Relaxed structures from a DFT study of Cu on Ge's site in GeO2 (P42/mnm)

They can include metastable forms and reference structures, such as a clean host or a free molecule. Learned potentials proposed many of the starting structures, and made any amorphous part.

A periodic cell (CuGe47O96, charge -2, net moment 1 μB), relaxed in HSE06:
144
Lattice="0 8.8233 8.6103 8.8233 0 -8.6103 0 8.8233 -8.6103" pbc="T T T"
O 7.476 7.47 -14.352
Ge 8.813 8.818 -14.351
O 7.965 5.27 -12.917
Ge 6.579 6.656 -12.911
O 7.997 9.681 -12.907
O 5.289 7.946 -12.842
Ge 8.821 4.414 -11.488
O 7.497 7.457 -11.467
Ge 4.406 8.829 -11.518
O 5.781 10.191 -11.48
O 7.479 11.889 -11.482
Ge 6.615 11.026 -10.056
O 7.968 5.267 -10.046
Ge 6.611 6.624 -10.048
O 5.262 7.973 -10.043
O 3.557 9.678 -10.038
O 7.969 9.676 -10.047
O 5.262 12.376 -10.049
O 7.974 14.085 -10.047
O 7.477 3.067 -8.608
Ge 8.822 4.413 -8.614
O 5.756 5.772 -8.613
O 3.059 7.47 -8.611
O 7.463 7.479 -8.613
Ge 4.411 8.824 -8.62
Ge 8.821 8.83 -8.611
O 1.357 10.17 -8.611
O 5.765 10.176 -8.611
O 3.065 11.878 -8.611
O 7.469 11.88 -8.616
Ge 4.42 13.232 -8.612
O 5.788 14.548 -8.631
O 7.51 16.27 -8.631
O 7.996 0.856 -7.185
Ge 6.631 2.219 -7.16
O 5.269 3.586 -7.184
O 3.553 5.274 -7.174
O 7.961 5.274 -7.192
Ge 2.206 6.617 -7.177
Ge 6.62 6.615 -7.177
O 0.863 7.965 -7.174
O 5.264 7.971 -7.176
O 3.558 9.677 -7.175
O 7.961 9.682 -7.174
Ge 2.202 11.033 -7.176
Ge 6.618 11.029 -7.177
O 5.27 12.372 -7.174
O 7.968 14.09 -7.175
Ge 6.587 15.472 -7.189
O 5.865 1.454 -5.74
O 3.058 3.064 -5.739
O 7.528 3.117 -5.74
Ge 4.406 4.401 -5.74
O 1.355 5.766 -5.74
O 5.76 5.769 -5.741
O 3.062 7.473 -5.74
O 7.466 7.475 -5.741
Ge 4.412 8.823 -5.74
O 1.357 10.172 -5.74
O 5.762 10.173 -5.74
O 3.063 11.878 -5.74
O 7.469 11.88 -5.74
Ge 4.417 13.246 -5.741
O 5.765 14.582 -5.742
Ge 2.237 2.175 -4.292
Ge 6.631 2.22 -4.32
O 0.855 3.556 -4.306
O 5.267 3.585 -4.295
O 3.553 5.275 -4.307
O 7.963 5.272 -4.289
Ge 2.205 6.617 -4.303
Ge 6.621 6.614 -4.305
O 0.862 7.965 -4.307
O 5.265 7.97 -4.305
O 3.559 9.676 -4.304
O 7.96 9.682 -4.307
Ge 2.203 11.032 -4.303
Ge 6.618 11.03 -4.303
O 0.862 12.373 -4.288
O 5.27 12.373 -4.307
O 3.554 14.061 -4.296
O 3.515 0.896 -4.205
Ge 4.404 4.415 -2.869
O 1.354 5.767 -2.865
O 5.759 5.768 -2.87
O 3.059 7.471 -2.869
O 7.467 7.476 -2.87
Ge 0.002 8.817 -2.869
Ge 4.413 8.822 -2.86
Ge 8.82 8.831 -2.869
O 1.36 10.167 -2.867
O 5.764 10.177 -2.869
O 3.068 11.875 -2.867
O 7.468 11.881 -2.865
Ge 0.002 13.233 -2.867
Ge 4.418 13.233 -2.869
O 1.346 14.58 -2.872
O 5.778 14.561 -2.857
O 3.044 16.277 -2.87
O 3.035 3.099 -2.85
Ge 2.208 2.204 -1.434
O 0.85 3.562 -1.433
O 3.562 5.271 -1.431
Ge 2.209 6.62 -1.425
Ge 6.616 6.619 -1.436
O 0.855 7.97 -1.433
O 5.266 7.969 -1.443
O 3.562 9.673 -1.437
O 7.964 9.673 -1.431
Ge 2.213 11.022 -1.432
Ge 6.615 11.026 -1.425
O 0.855 12.38 -1.435
O 5.265 12.38 -1.433
O 3.559 14.09 -1.437
Ge 2.209 15.444 -1.445
O 0.859 16.797 -1.439
O 1.345 5.758 0.002
O 3.042 7.456 0
Ge 4.417 8.818 0.038
O 1.326 10.19 -0.013
O 5.779 10.193 0
O 3.045 11.909 -0.013
Ge 0.002 13.233 0.007
Ge 4.405 13.237 -0.001
O 1.355 14.589 -0.005
Ge 0.003 17.639 -0.001
O 5.308 7.927 1.335
O 0.86 3.551 1.419
O 3.556 5.239 1.425
Ge 2.193 6.604 1.45
O 0.826 7.966 1.426
O 3.534 9.701 1.361
Ge 2.245 10.99 1.431
O 0.858 12.377 1.437
Ge 0 4.412 2.87
O 1.295 5.707 2.87
O 2.958 7.37 2.87
Ge 0.011 8.829 2.871
Cu 4.412 8.823 2.87
O 1.347 10.177 2.872
Ge 0 13.235 2.87
Ge 2.192 6.605 4.29
O 0.827 7.968 4.315
O 1.313 10.2 5.761

A periodic cell (CuGe47O96, net moment 3 μB), relaxed in HSE06:
144
Lattice="0 8.8233 8.6103 8.8233 0 -8.6103 0 8.8233 -8.6103" pbc="T T T"
O 7.497 7.473 -14.362
Ge 8.746 8.901 -14.296
O 7.976 5.273 -12.922
Ge 6.622 6.615 -12.916
O 5.279 7.972 -12.918
O 7.945 9.701 -12.867
Ge 8.822 4.412 -11.483
O 7.472 7.472 -11.478
Ge 4.414 8.819 -11.48
O 5.756 10.181 -11.471
O 7.466 11.891 -11.471
O 7.969 5.267 -10.047
Ge 6.617 6.615 -10.044
O 5.264 7.964 -10.04
O 3.561 9.67 -10.045
O 7.968 9.679 -10.035
Ge 6.612 11.035 -10.042
O 5.261 12.385 -10.045
O 7.977 14.086 -10.045
O 7.473 3.056 -8.612
Ge 8.82 4.405 -8.613
O 5.767 5.756 -8.61
O 3.048 7.473 -8.594
O 7.47 7.47 -8.609
Ge 4.413 8.829 -8.609
Ge 8.821 8.825 -8.602
O 1.381 10.192 -8.605
O 5.764 10.177 -8.608
O 7.47 11.883 -8.608
Ge 8.818 13.233 -8.609
O 7.454 16.266 -8.605
Ge 6.63 2.193 -7.171
O 5.278 3.546 -7.175
O 3.593 5.231 -7.178
O 7.969 5.264 -7.176
Ge 2.305 6.518 -7.178
Ge 6.623 6.612 -7.175
O 5.262 7.961 -7.177
O 3.562 9.679 -7.173
O 7.968 9.678 -7.173
Ge 2.203 11.04 -7.188
Ge 6.616 11.03 -7.175
O 5.266 12.381 -7.171
O 7.968 14.084 -7.173
Ge 6.607 15.444 -7.188
O 7.95 0.873 -7.116
O 0.876 7.948 -7.13
O 1.352 5.773 -5.757
O 3.05 7.471 -5.757
O 1.351 10.15 -5.752
O 5.752 1.362 -5.725
O 3.068 3.059 -5.739
O 7.461 3.071 -5.725
Ge 4.433 4.39 -5.729
Ge 8.821 4.412 -5.738
O 5.765 5.756 -5.739
O 7.467 7.468 -5.741
Ge 4.42 8.83 -5.744
O 5.765 10.176 -5.742
O 3.051 11.876 -5.743
O 7.471 11.882 -5.742
Ge 4.412 13.235 -5.741
Ge 8.816 13.227 -5.744
O 5.771 14.595 -5.743
O 3.559 0.85 -4.303
Ge 2.208 2.207 -4.303
Ge 6.598 2.225 -4.292
O 0.858 3.567 -4.312
O 5.262 3.561 -4.291
O 3.554 5.27 -4.314
O 7.973 5.264 -4.303
Ge 2.193 6.631 -4.307
Ge 6.616 6.615 -4.303
O 0.834 7.989 -4.305
O 5.256 7.965 -4.312
O 3.55 9.671 -4.312
O 7.97 9.676 -4.314
Ge 2.208 11.024 -4.306
Ge 6.619 11.027 -4.306
O 0.851 12.368 -4.308
O 5.263 12.384 -4.311
O 3.558 14.088 -4.312
O 3.062 3.064 -2.868
Ge 4.399 4.424 -2.864
O 1.346 5.773 -2.876
O 5.759 5.762 -2.868
O 3.05 7.478 -2.876
O 7.463 7.464 -2.879
Ge 4.412 8.825 -2.873
O 1.352 10.175 -2.867
O 5.749 10.182 -2.884
O 3.06 11.881 -2.873
O 7.464 11.898 -2.884
Ge 0.004 13.233 -2.869
Ge 4.407 13.24 -2.873
O 1.363 14.571 -2.878
O 5.765 14.587 -2.873
O 3.076 16.283 -2.878
Ge 0.003 8.821 -2.846
O 7.949 9.698 -1.506
O 0.866 16.78 -1.493
Ge 2.202 2.199 -1.434
O 0.855 3.564 -1.44
O 3.551 5.273 -1.435
Ge 2.205 6.618 -1.433
Ge 6.624 6.621 -1.434
O 0.854 7.969 -1.425
O 5.259 7.969 -1.44
O 3.556 9.678 -1.437
Ge 2.209 11.029 -1.434
Ge 6.633 11.013 -1.443
O 0.859 12.382 -1.43
O 5.274 12.373 -1.448
O 3.558 14.088 -1.428
Ge 2.184 15.462 -1.443
O 3.069 3.072 -0.004
Ge 4.41 4.413 0.001
O 1.351 5.764 0
O 5.751 5.755 -0.004
O 3.06 7.473 0
Ge 4.418 8.827 -0.002
Cu 8.795 8.852 -0.032
O 1.353 10.177 0.002
O 5.768 10.173 -0.002
O 3.067 11.88 0
Ge 4.44 13.207 -0.019
O 1.351 14.599 0.016
O 0.85 3.56 1.439
O 3.558 5.265 1.439
Ge 2.206 6.617 1.434
O 0.853 7.97 1.437
O 5.263 7.973 1.439
O 3.559 9.678 1.434
Ge 2.211 11.024 1.436
O 0.862 12.385 1.434
O 1.352 5.762 2.868
O 3.061 7.471 2.868
Ge 0 8.823 2.872
Ge 4.411 8.826 2.872
O 1.355 10.179 2.869
Ge 2.205 6.619 4.301
O 0.855 7.968 4.295
Ge 0.004 8.82 5.741
O 1.359 10.184 5.731

A periodic cell (CuGe47O96, charge +1, net moment 4 μB), relaxed in HSE06:
144
Lattice="0 8.8233 8.6103 8.8233 0 -8.6103 0 8.8233 -8.6103" pbc="T T T"
O 7.498 7.473 -14.36
Ge 8.751 8.896 -14.28
O 7.98 5.27 -12.924
Ge 6.623 6.612 -12.914
O 5.27 7.966 -12.911
O 7.946 9.7 -12.862
O 7.471 7.468 -11.477
Ge 4.423 8.829 -11.475
O 5.756 10.182 -11.47
O 7.465 11.891 -11.47
Ge 8.818 13.223 -11.475
O 7.971 5.261 -10.047
Ge 6.624 6.608 -10.044
O 5.259 7.957 -10.04
O 3.555 9.67 -10.043
O 7.967 9.679 -10.038
Ge 6.612 11.034 -10.043
O 5.26 12.387 -10.046
O 7.977 14.091 -10.043
Cu 8.763 0.06 -8.61
O 7.476 3.05 -8.61
Ge 4.469 4.354 -8.61
Ge 8.822 4.405 -8.61
O 5.769 5.746 -8.61
O 3.042 7.467 -8.61
O 7.468 7.467 -8.61
Ge 4.422 8.835 -8.61
Ge 8.82 8.826 -8.61
O 1.38 10.177 -8.61
O 5.762 10.18 -8.61
O 7.467 11.884 -8.61
Ge 8.812 13.224 -8.61
O 7.47 16.266 -8.61
Ge 6.626 2.197 -7.166
O 5.284 3.539 -7.161
O 3.598 5.226 -7.183
O 7.971 5.261 -7.174
Ge 2.31 6.513 -7.174
Ge 6.624 6.609 -7.176
O 5.259 7.957 -7.18
O 3.555 9.67 -7.178
O 7.967 9.679 -7.183
Ge 2.205 11.037 -7.182
Ge 6.612 11.034 -7.178
O 5.26 12.387 -7.175
O 7.977 14.091 -7.177
Ge 6.61 15.442 -7.182
O 7.947 0.876 -7.103
O 0.869 7.954 -7.131
O 1.355 5.772 -5.758
O 3.052 7.469 -5.759
O 5.756 10.182 -5.751
O 7.465 11.891 -5.751
O 5.754 1.358 -5.721
O 3.07 3.056 -5.738
O 7.465 3.069 -5.721
Ge 4.431 4.393 -5.72
O 5.767 5.754 -5.738
O 7.47 7.468 -5.744
Ge 4.423 8.828 -5.746
O 1.35 10.149 -5.749
O 3.052 11.876 -5.741
Ge 4.4 13.246 -5.748
Ge 8.818 13.224 -5.746
O 5.77 14.595 -5.741
O 7.946 9.7 -4.359
Ge 6.599 2.224 -4.292
O 5.262 3.562 -4.286
O 3.555 5.269 -4.309
O 7.98 5.27 -4.296
Ge 2.194 6.629 -4.304
Ge 6.623 6.612 -4.307
O 0.837 7.986 -4.301
O 5.27 7.966 -4.31
O 3.553 9.667 -4.314
Ge 2.211 11.024 -4.303
Ge 6.599 11.047 -4.318
O 0.857 12.377 -4.301
O 5.262 12.385 -4.325
O 3.555 14.092 -4.301
O 3.052 3.053 -2.869
Ge 0 4.411 -2.874
Ge 4.4 4.423 -2.862
O 1.348 5.769 -2.875
O 5.77 5.771 -2.869
O 3.054 7.475 -2.875
O 7.498 7.473 -2.861
Ge 4.413 8.823 -2.874
Ge 8.751 8.896 -2.941
O 1.355 10.176 -2.867
O 5.754 10.182 -2.89
O 3.069 11.88 -2.872
O 7.465 11.892 -2.89
Ge 4.431 13.216 -2.89
O 1.355 14.595 -2.852
O 5.767 14.577 -2.872
O 3.052 16.292 -2.852
Ge 0.004 8.82 -2.843
O 7.947 9.699 -1.507
O 0.869 16.777 -1.48
Ge 2.205 2.214 -1.429
O 0.853 3.555 -1.44
O 3.554 5.27 -1.436
Ge 2.205 6.618 -1.433
Ge 6.61 6.618 -1.429
O 0.855 7.969 -1.426
O 5.268 7.971 -1.44
O 3.563 9.676 -1.437
Ge 2.215 11.023 -1.434
Ge 6.626 11.02 -1.444
O 0.866 12.387 -1.43
O 5.284 12.362 -1.449
O 3.598 14.049 -1.428
Ge 2.31 15.336 -1.436
O 3.064 3.069 0
Ge 4.41 4.413 0
O 1.352 5.761 0
O 5.755 5.759 0
O 3.063 7.471 0
Ge 4.419 8.825 0
O 1.357 10.179 0
O 5.773 10.171 0
O 3.078 11.878 0
O 1.357 14.605 0
O 0.853 3.555 1.44
O 3.554 5.27 1.436
Ge 2.206 6.618 1.433
O 0.855 7.969 1.426
O 5.268 7.971 1.44
O 3.563 9.676 1.437
Ge 2.215 11.023 1.434
O 0.866 12.388 1.43
Ge 0.004 8.82 2.843
Ge 0 4.411 2.874
O 1.348 5.769 2.875
O 3.054 7.475 2.875
Ge 4.412 8.823 2.874
O 1.355 10.176 2.867
Ge 2.194 6.629 4.304
O 0.837 7.986 4.3
O 3.553 9.667 4.314
Ge 2.211 11.023 4.303
O 0.857 12.377 4.301
O 1.35 10.149 5.749

A periodic cell (CuGe47O96, net moment 3 μB), relaxed in HSE06:
144
Lattice="0 8.8233 8.6103 8.8233 0 -8.6103 0 8.8233 -8.6103" pbc="T T T"
O 7.464 7.463 -14.343
O 7.975 5.262 -12.919
O 7.972 9.675 -12.908
Ge 6.621 11.026 -12.916
Ge 8.822 4.411 -11.484
O 7.469 7.466 -11.481
Ge 4.421 8.828 -11.478
O 5.766 10.174 -11.48
O 7.472 11.88 -11.48
Ge 8.818 13.225 -11.478
O 5.267 12.379 -10.051
O 7.97 5.262 -10.046
Ge 6.624 6.611 -10.047
O 5.264 7.96 -10.045
O 3.564 9.677 -10.049
O 7.97 9.677 -10.049
Ge 6.618 11.029 -10.047
O 7.969 14.083 -10.049
Cu 8.796 0.027 -8.579
O 7.475 3.054 -8.61
Ge 4.441 4.382 -8.593
Ge 8.822 4.404 -8.609
O 5.768 5.754 -8.612
O 3.05 7.471 -8.628
O 7.471 7.469 -8.613
Ge 4.415 8.827 -8.613
O 1.383 10.191 -8.617
O 5.765 10.175 -8.614
O 3.07 11.894 -8.608
O 7.471 11.881 -8.614
Ge 8.82 13.231 -8.613
O 5.753 14.576 -8.608
O 7.456 16.264 -8.617
Ge 6.635 2.188 -7.169
O 5.275 3.548 -7.163
O 3.56 5.263 -7.184
O 7.971 5.266 -7.175
Ge 2.186 6.637 -7.168
Ge 6.619 6.613 -7.178
O 5.266 7.963 -7.182
O 3.562 9.668 -7.177
O 7.97 9.677 -7.187
Ge 2.204 11.021 -7.178
Ge 6.613 11.033 -7.18
O 5.263 12.384 -7.177
O 7.978 14.084 -7.177
Ge 6.626 15.443 -7.178
O 7.95 0.873 -7.105
O 0.868 7.955 -7.119
O 5.758 10.179 -5.751
O 7.467 11.889 -5.751
O 5.751 1.357 -5.728
O 3.061 3.056 -5.739
O 7.466 3.073 -5.728
Ge 4.409 4.415 -5.738
O 1.365 5.746 -5.734
O 5.767 5.762 -5.739
O 3.077 7.458 -5.734
O 7.474 7.47 -5.744
Ge 0.005 8.818 -5.742
Ge 4.415 8.818 -5.742
O 1.36 10.182 -5.733
O 3.063 11.886 -5.744
Ge 4.401 13.246 -5.748
O 5.761 14.583 -5.743
O 7.947 9.699 -4.355
O 5.265 3.559 -4.301
O 3.56 5.263 -4.3
O 7.977 5.272 -4.3
Ge 2.206 6.617 -4.302
Ge 6.624 6.613 -4.306
O 0.857 7.966 -4.297
O 5.28 7.971 -4.304
O 3.561 9.672 -4.309
Ge 2.21 11.029 -4.309
Ge 6.6 11.047 -4.319
O 0.86 12.389 -4.3
O 5.263 12.383 -4.321
O 3.555 14.091 -4.297
Ge 6.618 15.436 -4.309
O 5.258 16.786 -4.3
O 3.053 3.051 -2.868
Ge 4.413 4.41 -2.871
O 1.354 5.76 -2.87
O 5.772 5.77 -2.868
O 3.063 7.469 -2.87
O 7.498 7.471 -2.86
Ge 0.002 8.822 -2.873
Ge 4.413 8.824 -2.873
Ge 8.747 8.899 -2.926
O 1.357 10.178 -2.871
O 5.754 10.184 -2.887
O 3.069 11.88 -2.873
O 7.463 11.893 -2.887
Ge 4.435 13.211 -2.882
O 1.353 14.595 -2.855
O 5.766 14.577 -2.873
O 3.052 16.293 -2.855
O 7.952 9.695 -1.496
O 0.877 16.769 -1.481
Ge 2.205 2.215 -1.424
O 0.852 3.559 -1.441
O 3.56 5.264 -1.44
Ge 2.208 6.616 -1.435
Ge 6.608 6.619 -1.424
O 0.854 7.969 -1.438
O 5.264 7.971 -1.441
O 3.561 9.676 -1.436
Ge 2.213 11.022 -1.437
Ge 6.631 11.015 -1.441
O 0.863 12.383 -1.435
O 5.279 12.367 -1.436
O 3.594 14.052 -1.434
Ge 2.307 15.34 -1.433
Ge 4.412 4.411 -0.002
O 1.352 5.762 -0.002
O 3.061 7.471 -0.002
Ge 0 8.824 -0.01
Ge 4.42 8.825 0.001
O 1.355 10.175 -0.003
O 5.769 10.172 0.001
O 3.069 11.878 -0.001
O 1.352 14.597 -0.018
O 0.856 3.562 1.439
O 3.552 5.271 1.434
Ge 2.207 6.616 1.432
O 0.856 7.967 1.423
O 5.261 7.967 1.439
O 3.558 9.676 1.435
Ge 2.21 11.028 1.433
O 0.861 12.38 1.429
Ge 0.004 8.819 2.845
Ge 0 4.41 2.871
O 1.347 5.772 2.874
O 3.052 7.476 2.874
Ge 4.413 8.823 2.871
O 1.353 10.173 2.866
Ge 0.006 13.231 2.868
Ge 2.194 6.629 4.305
O 0.836 7.987 4.304
O 3.552 9.669 4.311
Ge 2.21 11.023 4.304
O 0.853 12.366 4.306
O 1.352 10.148 5.751

A periodic cell (CuGe47O96, charge -1, net moment 2 μB), relaxed in HSE06:
144
Lattice="0 8.8233 8.6103 8.8233 0 -8.6103 0 8.8233 -8.6103" pbc="T T T"
O 7.463 7.463 -14.347
O 7.971 5.266 -12.918
O 5.266 7.97 -12.918
O 7.97 9.677 -12.912
Ge 6.619 11.027 -12.916
Ge 8.82 4.412 -11.482
O 7.47 7.47 -11.482
Ge 4.412 8.82 -11.482
O 5.765 10.174 -11.481
O 7.473 11.881 -11.481
O 3.568 9.676 -10.051
O 7.97 14.079 -10.051
O 7.968 5.269 -10.046
Ge 6.618 6.617 -10.048
O 5.269 7.968 -10.046
O 7.97 9.677 -10.047
Ge 6.617 11.03 -10.046
O 5.268 12.379 -10.049
O 7.471 3.061 -8.612
Ge 4.412 4.412 -8.612
Ge 8.819 4.405 -8.612
O 5.766 5.766 -8.612
O 3.061 7.471 -8.612
O 7.472 7.472 -8.612
Ge 4.405 8.819 -8.612
O 5.765 10.173 -8.612
O 7.473 11.881 -8.612
Ge 6.638 2.185 -7.173
O 5.268 3.555 -7.177
O 3.556 5.268 -7.177
O 7.968 5.269 -7.177
Ge 2.185 6.638 -7.173
Ge 6.618 6.617 -7.176
O 5.269 7.968 -7.177
O 3.568 9.676 -7.173
O 7.97 9.677 -7.177
Ge 2.202 11.025 -7.184
Ge 6.617 11.03 -7.177
O 5.268 12.379 -7.174
O 7.97 14.079 -7.173
Ge 6.622 15.445 -7.184
O 7.951 0.872 -7.119
O 0.872 7.951 -7.119
Ge 0 8.823 -5.759
O 5.748 1.362 -5.732
O 3.059 3.059 -5.739
O 7.461 3.076 -5.732
Ge 4.412 4.412 -5.746
Ge 8.82 4.412 -5.741
O 1.362 5.747 -5.732
O 5.765 5.764 -5.739
O 3.076 7.461 -5.732
O 7.47 7.47 -5.742
Ge 4.412 8.82 -5.741
O 1.36 10.183 -5.737
O 5.765 10.174 -5.743
O 3.062 11.885 -5.746
O 7.473 11.881 -5.743
Ge 4.412 13.235 -5.741
O 5.761 14.584 -5.746
Ge 2.207 2.207 -4.301
O 5.265 3.559 -4.305
O 3.559 5.265 -4.305
O 7.971 5.266 -4.306
Ge 2.204 6.619 -4.306
Ge 6.617 6.617 -4.301
O 0.854 7.97 -4.302
O 5.267 7.97 -4.306
O 3.557 9.676 -4.307
O 7.97 9.677 -4.312
Ge 2.207 11.03 -4.312
Ge 6.619 11.027 -4.307
O 0.853 12.38 -4.307
O 5.265 12.382 -4.308
O 3.559 14.088 -4.308
Ge 6.617 15.44 -4.312
O 3.062 3.062 -2.867
Ge 4.412 4.412 -2.872
O 1.351 5.765 -2.87
O 5.761 5.761 -2.867
O 3.058 7.473 -2.87
O 7.463 7.463 -2.876
Ge 0 8.823 -2.876
Ge 4.412 8.827 -2.872
O 1.353 10.176 -2.871
O 5.748 10.185 -2.881
O 3.059 11.882 -2.874
O 7.461 11.899 -2.881
Ge 0.004 13.235 -2.872
Ge 4.412 13.235 -2.867
O 1.362 14.571 -2.881
O 5.765 14.588 -2.874
O 3.076 16.285 -2.881
O 7.951 9.695 -1.494
O 0.872 16.774 -1.494
Ge 2.202 2.201 -1.429
O 0.853 3.568 -1.44
O 3.556 5.267 -1.439
Ge 2.207 6.616 -1.436
Ge 6.622 6.622 -1.429
O 0.853 7.97 -1.436
O 5.256 7.97 -1.44
O 3.554 9.679 -1.436
Ge 2.206 11.029 -1.437
Ge 6.638 11.009 -1.44
O 0.856 12.377 -1.436
O 5.268 12.379 -1.436
O 3.556 14.091 -1.436
Ge 2.185 15.461 -1.44
Cu 0 0 -0.001
O 1.383 1.383 -0.001
O 3.075 3.074 -0.001
Ge 4.412 4.412 -0.001
O 5.749 5.749 -0.001
O 1.35 5.765 -0.001
O 7.441 7.44 -0.001
O 3.058 7.473 -0.001
Ge 0 8.823 -0.001
Ge 4.419 8.828 -0.001
O 1.351 10.174 -0.001
O 5.762 10.176 -0.001
O 3.058 11.881 -0.001
Ge 0.005 13.242 -0.001
O 1.353 14.586 -0.001
O 0.853 3.568 1.437
O 3.556 5.267 1.436
Ge 2.207 6.617 1.433
O 0.853 7.97 1.434
O 5.256 7.97 1.437
O 3.554 9.679 1.433
Ge 2.206 11.029 1.435
O 0.856 12.377 1.433
O 1.351 5.765 2.868
O 3.058 7.473 2.868
Ge 0 8.823 2.873
Ge 4.412 8.827 2.869
O 1.353 10.176 2.869
Ge 0.004 13.235 2.869
Ge 2.204 6.619 4.303
O 0.854 7.97 4.299
O 3.557 9.676 4.305
O 0.853 12.38 4.305
O 1.36 10.183 5.734
Ge 0 8.823 5.756

A periodic cell (CuGe47O96, charge -1, net moment 2 μB), relaxed in HSE06:
144
Lattice="0 8.8233 8.6103 8.8233 0 -8.6103 0 8.8233 -8.6103" pbc="T T T"
O 7.473 7.47 -14.351
Ge 8.817 8.818 -14.351
Ge 6.597 6.638 -12.912
O 5.284 7.951 -12.859
O 7.979 9.676 -12.913
O 7.488 7.461 -11.471
Ge 4.412 8.823 -11.499
O 5.772 10.183 -11.476
O 7.474 11.885 -11.485
Ge 6.619 11.029 -10.051
O 7.971 5.264 -10.045
Ge 6.616 6.619 -10.045
O 5.265 7.969 -10.041
O 3.558 9.676 -10.041
O 7.969 9.675 -10.047
O 5.265 12.379 -10.047
O 7.971 14.087 -10.048
O 7.474 3.061 -8.607
O 5.763 5.764 -8.61
O 3.059 7.469 -8.611
O 7.47 7.472 -8.61
Ge 4.412 8.823 -8.616
O 1.354 10.173 -8.61
O 5.765 10.176 -8.611
O 3.061 11.881 -8.61
O 7.471 11.881 -8.613
Ge 4.415 13.234 -8.612
O 5.774 14.57 -8.621
O 7.488 16.284 -8.621
O 7.979 0.852 -7.18
Ge 6.613 2.201 -7.168
O 5.265 3.567 -7.18
O 3.556 5.269 -7.175
O 7.968 5.267 -7.179
Ge 2.206 6.617 -7.177
Ge 6.619 6.616 -7.175
O 0.858 7.967 -7.175
O 5.265 7.969 -7.176
O 3.559 9.676 -7.176
O 7.966 9.678 -7.175
Ge 2.205 11.029 -7.175
Ge 6.618 11.029 -7.177
O 5.267 12.377 -7.175
O 7.967 14.09 -7.175
Ge 6.597 15.461 -7.18
O 5.795 1.382 -5.741
O 3.059 3.06 -5.741
O 7.486 3.074 -5.741
Ge 4.408 4.404 -5.741
O 1.354 5.765 -5.741
O 5.762 5.765 -5.741
O 3.061 7.472 -5.741
O 7.47 7.473 -5.741
Ge 4.412 8.823 -5.741
O 1.354 10.173 -5.741
O 5.763 10.174 -5.741
O 3.062 11.881 -5.741
O 7.47 11.88 -5.741
Ge 4.416 13.241 -5.741
O 5.764 14.585 -5.741
Ge 2.227 2.185 -4.302
Ge 6.613 2.201 -4.314
O 5.265 3.567 -4.302
O 3.556 5.269 -4.307
O 7.968 5.267 -4.303
Ge 2.206 6.617 -4.305
Ge 6.619 6.616 -4.307
O 0.858 7.967 -4.307
O 5.265 7.969 -4.306
O 3.559 9.676 -4.306
O 7.966 9.678 -4.307
Ge 2.205 11.029 -4.307
Ge 6.618 11.028 -4.305
O 0.856 12.378 -4.303
O 5.267 12.377 -4.307
O 3.559 14.078 -4.302
O 7.967 14.09 -4.307
O 3.54 0.872 -4.249
O 3.05 3.075 -2.861
Ge 0 4.411 -2.876
Ge 4.408 4.411 -2.87
O 1.353 5.764 -2.869
O 5.763 5.764 -2.872
O 3.059 7.469 -2.871
O 7.47 7.472 -2.872
Ge 0 8.819 -2.87
Ge 4.412 8.823 -2.866
O 1.354 10.173 -2.872
O 5.765 10.176 -2.871
O 3.061 11.881 -2.872
O 7.471 11.881 -2.869
Ge 0 13.234 -2.87
Ge 4.415 13.234 -2.87
O 1.35 14.584 -2.875
O 5.774 14.57 -2.861
O 3.052 16.286 -2.866
Ge 2.208 2.204 -1.435
O 0.853 3.558 -1.434
O 3.559 5.266 -1.435
Ge 2.205 6.616 -1.431
Ge 6.616 6.619 -1.437
O 0.855 7.97 -1.435
O 5.265 7.969 -1.441
O 3.558 9.676 -1.441
O 7.969 9.675 -1.435
Ge 2.208 11.027 -1.437
Ge 6.619 11.029 -1.431
O 0.853 12.381 -1.437
O 5.265 12.38 -1.435
O 3.559 14.089 -1.437
Ge 2.205 15.439 -1.441
O 0.855 16.793 -1.437
Ge 0 4.411 -0.001
O 1.35 5.761 0.003
O 3.052 7.463 -0.006
Ge 0 8.826 -0.001
Ge 4.412 8.823 0.017
O 1.336 10.185 -0.011
O 5.772 10.183 -0.006
O 3.05 11.898 -0.011
Ge 0 13.234 0.004
Ge 4.408 13.234 -0.001
O 1.353 14.587 -0.003
Ge 0 17.642 -0.001
O 0.856 3.555 1.432
O 3.559 5.255 1.431
Ge 2.21 6.621 1.442
O 0.844 7.97 1.431
O 5.284 7.951 1.377
O 3.54 9.695 1.377
Ge 2.227 11.008 1.43
O 0.856 12.378 1.435
Ge 0 4.411 2.869
O 1.337 5.748 2.869
O 3.029 7.44 2.869
Ge 0.007 8.827 2.869
Cu 4.412 8.823 2.869
O 1.351 10.175 2.869
Ge 0 13.234 2.869
Ge 2.21 6.621 4.297
O 0.844 7.97 4.308
O 0.856 12.378 4.304
Ge 0 8.826 5.74
O 1.336 10.185 5.749
